First-principles data

[r2SCAN+rVV10] Sb16S3 (R-3m): L* = 84, CIE a* = 0.00, b* coordinate in CIELAB colour space = -4, colour coordinate C* (CIELAB) = 4
[DFT-r2SCAN] SrAuGa2Sn (Imm2): intraband plasma frequency = 4.69 eV, √⟨v_F²⟩ = 8.22 ×10⁵ m/s, resistivity–mean free path product (ρλ) = 19.2 ×10⁻¹⁶ Ω m², minimum plasma frequency = 4.10 eV, maximum plasma frequency = 5.43 eV, product of bulk resistivity and mean free path (ρ0λ) along the optimal axis = 14.7 ×10⁻¹⁶ Ω m²